GGA-PBEsol gives trigonal HgCdSSe in No. 156 a volume of 27 Å³/atom.